First-principles data

HfMo4 in #12 | DFT-r2SCAN | hafnium 5d occupation number per atom 3.1 | hafnium 5d band centre (filled states only, Fermi level at zero) -2.11 eV | molybdenum 4d occupation number per atom 5.2 | molybdenum 4d band centre (filled states only, Fermi level at zero) -2.45 eV
Na2FeO3 in #2 | r2SCAN+U | minimum iron–oxygen bond distance d_min 1.84 Å | minimum sodium–oxygen bond distance d_min 2.20 Å
B2 ScAg in Pm-3m | DFT-r2SCAN | ⟨q_Bader⟩(Sc) 1.55 e | ⟨q_Bader⟩(Ag) -1.55 e
Ti3BiTe in #11 | DFT-r2SCAN (remark: metallic, and in good metals electrons carry most of the heat) | B/G ratio 1.69 | longitudinal speed of sound 3.87 km s⁻¹ | S-wave velocity V_S 2.22 km s⁻¹ | average elastic wave velocity v_m 2.47 km s⁻¹ | Debye temperature 264 K | minimum lattice thermal conductivity 0.59 W/m·K
Sc8NiSn2 in #12 | DFT-r2SCAN | tin 5p occupation number per atom 3.5 | tin 5p band centre (filled states only, Fermi level at zero) -2.69 eV
Li3Zn2 in #166 | DFT-r2SCAN | C_abs/V of a small sphere in water (400–700 nm) 46 μm²/μm³ | C_abs/V of a small sphere in water (700–1350 nm) 3.2 μm²/μm³
YScHf2N4 in #74 | DFT-r2SCAN | unscreened intraband plasma energy 6.05 eV | unscreened plasma energy (minimum over polarisation directions) 5.90 eV | energy of the lowest plasmon mode 2.50 eV | transparency bandwidth above the plasmon resonance 0.52 eV | Q_LSP (−ε′/ε″) at 633 nm 6.0 | solar absorptivity of the opaque material 26 %
Cu2HgSnTe3S in #8 | r2SCAN+rVV10 | incompressibility 56 GPa
HgBi2 in I4/mmm | r2SCAN+rVV10 | avg. Bader vol. (Hg) 30.2 Å3 | avg. Bader vol. (Bi) 31.5 Å3
Rb4Cu3PuCl12 in Fmmm | r2SCAN+U+rVV10 | minimum copper–chlorine bond distance d_min 2.37 Å | minimum plutonium–chlorine bond distance d_min 2.57 Å | minimum rubidium–chlorine bond distance d_min 3.50 Å
MgIn4Ga4 in #139 | DFT-r2SCAN | indium 5s occupation number per atom 1.2 | indium 5s band centre (filled states only, Fermi level at zero) -4.86 eV | indium 5p occupation number per atom 1.9 | indium 5p band centre (filled states only, Fermi level at zero) -3.91 eV | gallium 4s occupation number per atom 1.3 | gallium 4s band centre (filled states only, Fermi level at zero) -5.08 eV
Fe2SbSe3 in #6 | DFT-r2SCAN | Fermi-level density of states g(E_F) in the presence of SOC 0.56 per eV per atom
Ti2MnIr in P4/mmm | DFT-r2SCAN | Mn quadrupolar coupling magnitude 23.5 MHz | Mn NQR frequency ν_NQR (highest line) 7.05 MHz
RbKTe in #62 | r2SCAN+rVV10 shifted to the HSE06 gap | zero-frequency electronic refractive index 1.98 | optical dielectric constant 3.91 | real refractive index (589 nm) 2.11 | optical birefringence (λ → ∞) 0.018 | 589 nm birefringence 0.024 | Abbe number 8.8
C16H9MnO6 in #2 | r2SCAN+rVV10 | electron effective mass at 8° from [110] 1.7 m_e | electron effective mass at 13° from [1−10] 13 m_e
CaMn2(P2O7)2 in #1 | r2SCAN+U shifted to the HSE06 gap | refractive index at 589 nm nearly normal to the ac plane 1.64 | 589 nm refractive index for polarization 29° off the c-axis 1.81 | real part of the refractive index at 589 nm with the electric field 43° off the a axis 1.95